First-principles data

We ran PET-OMat-S (machine-learned potential) on TiCoGe (#189) and found that its average volume per atom is 13.8 Å³ per atom. When AuCuSn2 (P-3m1) (-1.6% biaxial strain in the (0001) plane) is calculated with DFT (PBE), the average volume per atom is 21.0 Å³ per atom.